{"compound": "CH₃CNHCH(a) → CH₃CNCH(a) + H(a) on CoSi₂(110)-Co/Si", "method": "rev-vdW-DF2", "stretched N-H bond length in the TS geometry (bond breaking) [Å]": 1.50, "imaginary frequency of the transition state (magnitude, rigid slab) [cm^-1]": 1208, "q_ads(TS), net Bader charge [e]": -1.67, "ZPVE correction to the forward barrier height [eV]": -0.27}